scalar-relativistic PBE0 run on pair of neutral Si and Mo atoms in vacuum, lowest state found, impact parameter b = 0, vs. E_cm (remark: not checked against measurements) finished: distance of closest approach (at 1000 eV) = 0.520 Å, distance of closest approach (at 3000 eV) = 0.3487 Å
scalar-relativistic r2SCAN run on pair of neutral Cl and Cs atoms in vacuum, lowest state found, impact parameter b = 0, vs. E_cm (remark: not checked against measurements) finished: distance of closest approach (at 1 eV) = 2.024 Å, distance of closest approach (at 3 eV) = 1.937 Å, distance of closest approach (at 10 eV) = 1.743 Å, distance of closest approach (at 30 eV) = 1.475 Å, distance of closest approach (at 100 eV) = 1.157 Å, distance of closest approach (at 300 eV) = 0.859 Å
scalar-relativistic CCSD(T) run on pair of neutral P and Sn atoms in vacuum, lowest state found, impact parameter b = 0, vs. E_cm (remark: not checked against measurements) finished: distance of closest approach (at 1 eV) = 1.801 Å, distance of closest approach (at 3 eV) = 1.720 Å, distance of closest approach (at 10 eV) = 1.555 Å, distance of closest approach (at 30 eV) = 1.328 Å, distance of closest approach (at 100 eV) = 1.038 Å, distance of closest approach (at 300 eV) = 0.800 Å
scalar-relativistic ωB97M-V run on pair of neutral Rh and Cs atoms in vacuum, lowest state found, impact parameter b = 0, vs. E_cm (remark: not checked against measurements) finished: distance of closest approach (at 1 eV) = 1.912 Å, distance of closest approach (at 3 eV) = 1.832 Å, distance of closest approach (at 10 eV) = 1.671 Å, distance of closest approach (at 30 eV) = 1.470 Å, distance of closest approach (at 100 eV) = 1.217 Å, distance of closest approach (at 300 eV) = 0.981 Å
scalar-relativistic Hartree-Fock run on pair of neutral Ti and Re atoms in vacuum, lowest state found, impact parameter b = 0, vs. E_cm (remark: not checked against measurements) finished: distance of closest approach (at 300 eV) = 0.844 Å, distance of closest approach (at 1000 eV) = 0.626 Å, distance of closest approach (at 3000 eV) = 0.4477 Å
scalar-relativistic r2SCAN run on pair of neutral Zn and Au atoms in vacuum, lowest state found, impact parameter b = 0, vs. E_cm (remark: not checked against measurements) finished: distance of closest approach (at 1000 eV) = 0.667 Å, distance of closest approach (at 3000 eV) = 0.4925 Å
scalar-relativistic r2SCAN run on pair of neutral Be and Ta atoms in vacuum, lowest state found, impact parameter b = 0, vs. E_cm (remark: not checked against measurements; lacks spin-orbit coupling, which matters here) finished: distance of closest approach (at 1 eV) = 1.744 Å, distance of closest approach (at 3 eV) = 1.571 Å, distance of closest approach (at 10 eV) = 1.289 Å, distance of closest approach (at 30 eV) = 1.037 Å, distance of closest approach (at 100 eV) = 0.790 Å
scalar-relativistic r2SCAN run on pair of neutral Sc and Os atoms in vacuum, lowest state found, impact parameter b = 0, vs. E_cm (remark: not checked against measurements; lacks spin-orbit coupling, which matters here) finished: distance of closest approach (at 1 eV) = 1.573 Å, distance of closest approach (at 3 eV) = 1.526 Å, distance of closest approach (at 10 eV) = 1.419 Å, distance of closest approach (at 30 eV) = 1.266 Å, distance of closest approach (at 100 eV) = 1.050 Å
scalar-relativistic LDA run on pair of neutral F and Br atoms in vacuum, lowest state found, impact parameter b = 0, vs. E_cm (remark: not checked against measurements) finished: distance of closest approach (at 1 eV) = 1.346 Å, distance of closest approach (at 3 eV) = 1.298 Å, distance of closest approach (at 10 eV) = 1.190 Å, distance of closest approach (at 30 eV) = 1.040 Å, distance of closest approach (at 100 eV) = 0.841 Å, distance of closest approach (at 300 eV) = 0.641 Å
scalar-relativistic PBE0 run on pair of neutral Na and Ga atoms in vacuum, lowest state found, impact parameter b = 0, vs. E_cm (remark: not checked against measurements) finished: distance of closest approach (at 1 eV) = 2.069 Å, distance of closest approach (at 3 eV) = 1.800 Å, distance of closest approach (at 10 eV) = 1.431 Å, distance of closest approach (at 30 eV) = 1.136 Å, distance of closest approach (at 100 eV) = 0.876 Å, distance of closest approach (at 300 eV) = 0.656 Å
scalar-relativistic ωB97M-V run on pair of neutral Kr and Re atoms in vacuum, lowest state found, impact parameter b = 0, vs. E_cm (remark: not checked against measurements) finished: distance of closest approach (at 300 eV) = 0.936 Å, distance of closest approach (at 1000 eV) = 0.689 Å, distance of closest approach (at 3000 eV) = 0.509 Å
scalar-relativistic LDA run on pair of neutral Zn and Xe atoms in vacuum, lowest state found, impact parameter b = 0, vs. E_cm (remark: not checked against measurements) finished: distance of closest approach (at 1000 eV) = 0.647 Å, distance of closest approach (at 3000 eV) = 0.4612 Å
scalar-relativistic r2SCAN run on pair of neutral Br and La atoms in vacuum, lowest state found, impact parameter b = 0, vs. E_cm (remark: not checked against measurements; r2SCAN's free La atom has a configuration that isn't the lowest in CCSD(T)) finished: distance of closest approach (at 1 eV) = 1.998 Å, distance of closest approach (at 3 eV) = 1.927 Å, distance of closest approach (at 10 eV) = 1.766 Å, distance of closest approach (at 30 eV) = 1.536 Å, distance of closest approach (at 100 eV) = 1.229 Å
scalar-relativistic MP2 run on pair of neutral Ni and La atoms in vacuum, lowest state found, impact parameter b = 0, vs. E_cm (remark: not checked against measurements; less sure, as one determinant describes the pair poorly) finished: distance of closest approach (at 30 eV) = 1.290 Å, distance of closest approach (at 100 eV) = 1.066 Å
scalar-relativistic CCSD(T) run on pair of neutral Si and As atoms in vacuum, lowest state found, impact parameter b = 0, vs. E_cm (remark: not checked against measurements) finished: distance of closest approach (at 1 eV) = 1.648 Å, distance of closest approach (at 3 eV) = 1.580 Å, distance of closest approach (at 10 eV) = 1.431 Å, distance of closest approach (at 30 eV) = 1.217 Å, distance of closest approach (at 100 eV) = 0.931 Å, distance of closest approach (at 300 eV) = 0.702 Å
scalar-relativistic PBE0 run on pair of neutral Be and Pb atoms in vacuum, lowest state found, impact parameter b = 0, vs. E_cm (remark: not checked against measurements; lacks spin-orbit coupling, which matters here) finished: distance of closest approach (at 1 eV) = 1.809 Å, distance of closest approach (at 3 eV) = 1.666 Å, distance of closest approach (at 10 eV) = 1.419 Å, distance of closest approach (at 30 eV) = 1.137 Å, distance of closest approach (at 100 eV) = 0.849 Å
scalar-relativistic LDA run on pair of neutral Mn and Cu atoms in vacuum, lowest state found, impact parameter b = 0, vs. E_cm (remark: not checked against measurements) finished: distance of closest approach (at 1000 eV) = 0.522 Å, distance of closest approach (at 3000 eV) = 0.3691 Å
scalar-relativistic CCSD(T) run on an isolated pair of neutral Nb and Hf atoms, lowest electronic state found, head-on collision, by centre-of-mass energy (remark: not checked against measurements; lacks spin-orbit coupling, which matters here) finished: distance of closest approach (at 10 eV) = 1.570 Å, distance of closest approach (at 30 eV) = 1.391 Å
scalar-relativistic ωB97M-V run on pair of neutral He and Ga atoms in vacuum, lowest state found, impact parameter b = 0, vs. E_cm (remark: not checked against measurements) finished: distance of closest approach (at 1000 eV) = 0.2273 Å, distance of closest approach (at 3000 eV) = 0.128 Å
scalar-relativistic ωB97M-V run on pair of neutral He and Ti atoms in vacuum, lowest state found, impact parameter b = 0, vs. E_cm (remark: not checked against measurements) finished: distance of closest approach (at 1 eV) = 1.733 Å, distance of closest approach (at 3 eV) = 1.362 Å, distance of closest approach (at 10 eV) = 1.076 Å, distance of closest approach (at 30 eV) = 0.815 Å, distance of closest approach (at 100 eV) = 0.547 Å, distance of closest approach (at 300 eV) = 0.3667 Å
scalar-relativistic LDA run on pair of neutral Kr and Tl atoms in vacuum, lowest state found, impact parameter b = 0, vs. E_cm (remark: not checked against measurements) finished: distance of closest approach (at 300 eV) = 0.966 Å, distance of closest approach (at 1000 eV) = 0.716 Å, distance of closest approach (at 3000 eV) = 0.521 Å
scalar-relativistic PBE0 run on an isolated pair of neutral Be and I atoms, lowest electronic state found, head-on collision, by centre-of-mass energy (remark: not checked against measurements) finished: distance of closest approach (at 1 eV) = 1.630 Å, distance of closest approach (at 3 eV) = 1.547 Å, distance of closest approach (at 10 eV) = 1.373 Å, distance of closest approach (at 30 eV) = 1.134 Å, distance of closest approach (at 100 eV) = 0.830 Å, distance of closest approach (at 300 eV) = 0.595 Å
scalar-relativistic MP2 run on pair of neutral Ni and Rh atoms in vacuum, lowest state found, impact parameter b = 0, vs. E_cm (remark: not checked against measurements) finished: distance of closest approach (at 30 eV) = 1.253 Å, distance of closest approach (at 100 eV) = 1.027 Å, distance of closest approach (at 300 eV) = 0.812 Å, distance of closest approach (at 1000 eV) = 0.605 Å, distance of closest approach (at 3000 eV) = 0.4324 Å
scalar-relativistic MP2 run on pair of neutral H and C atoms in vacuum, lowest state found, impact parameter b = 0, vs. E_cm (remark: not checked against measurements) finished: distance of closest approach (at 1 eV) = 0.747 Å, distance of closest approach (at 3 eV) = 0.699 Å, distance of closest approach (at 10 eV) = 0.595 Å, distance of closest approach (at 30 eV) = 0.4562 Å, distance of closest approach (at 100 eV) = 0.2849 Å, distance of closest approach (at 300 eV) = 0.1495 Å
scalar-relativistic MP2 run on pair of neutral Co and Kr atoms in vacuum, lowest state found, impact parameter b = 0, vs. E_cm (remark: not checked against measurements; less sure, as one determinant describes the pair poorly; far from CCSD(T), as second order isn't enough) finished: distance of closest approach (at 10 eV) = 1.521 Å
scalar-relativistic Hartree-Fock run on single gas-phase pair of neutral N atoms, lowest state found, impact parameter b = 0, vs. E_cm (remark: not checked against measurements) finished: distance of closest approach (at 1000 eV) = 0.219 Å, distance of closest approach (at 3000 eV) = 0.1191 Å
scalar-relativistic r2SCAN run on pair of neutral Fe and Cd atoms in vacuum, lowest state found, impact parameter b = 0, vs. E_cm (remark: not checked against measurements) finished: distance of closest approach (at 1 eV) = 2.059 Å, distance of closest approach (at 3 eV) = 1.884 Å, distance of closest approach (at 10 eV) = 1.636 Å, distance of closest approach (at 30 eV) = 1.377 Å, distance of closest approach (at 100 eV) = 1.083 Å, distance of closest approach (at 300 eV) = 0.832 Å
scalar-relativistic LDA run on pair of neutral B and Mo atoms in vacuum, lowest state found, impact parameter b = 0, vs. E_cm (remark: not checked against measurements) finished: distance of closest approach (at 1 eV) = 1.356 Å, distance of closest approach (at 3 eV) = 1.301 Å, distance of closest approach (at 10 eV) = 1.179 Å, distance of closest approach (at 30 eV) = 1.004 Å, distance of closest approach (at 100 eV) = 0.784 Å, distance of closest approach (at 300 eV) = 0.576 Å
scalar-relativistic CCSD(T) run on pair of neutral Ge and La atoms in vacuum, lowest state found, impact parameter b = 0, vs. E_cm (remark: not checked against measurements) finished: distance of closest approach (at 1 eV) = 2.007 Å, distance of closest approach (at 3 eV) = 1.909 Å, distance of closest approach (at 100 eV) = 1.178 Å, distance of closest approach (at 300 eV) = 0.911 Å, distance of closest approach (at 1000 eV) = 0.668 Å, distance of closest approach (at 3000 eV) = 0.4721 Å
scalar-relativistic Hartree-Fock run on pair of neutral Zn and Ru atoms in vacuum, lowest state found, impact parameter b = 0, vs. E_cm (remark: not checked against measurements) finished: distance of closest approach (at 1000 eV) = 0.611 Å, distance of closest approach (at 3000 eV) = 0.4387 Å
scalar-relativistic r2SCAN run on an isolated pair of neutral Xe and Os atoms, lowest electronic state found, head-on collision, by centre-of-mass energy (remark: not checked against measurements) finished: distance of closest approach (at 300 eV) = 1.021 Å, distance of closest approach (at 1000 eV) = 0.763 Å, distance of closest approach (at 3000 eV) = 0.562 Å
scalar-relativistic CCSD(T) run on an isolated pair of neutral Y and Hg atoms, lowest electronic state found, head-on collision, by centre-of-mass energy (remark: not checked against measurements) finished: distance of closest approach (at 10 eV) = 1.860 Å, distance of closest approach (at 30 eV) = 1.546 Å, distance of closest approach (at 100 eV) = 1.231 Å